Calculated properties

With PBEsol+U, we obtain for SrZnSi [P63/mmc] a N(E) within ~0.2 eV of E$_F$ of 0.243 states/eV per atom.
Calculations on GaAs (+1.5% uniaxial deformation along [001]) with Tersoff (force field) yield an E$_{strain}$ of 1.543 meV/atom and a σ$_{uniaxial}$ (tensile > 0) of 1.474 GPa.